First-principles data

Task: estimate the HSE06 result for interstitial F in stibnite Sb2S3 (Pnma).
Answer: closest fluorine–antimony distance, charge state +1 1.97 Å and closest fluorine–antimony distance, charge state -1 2.43 Å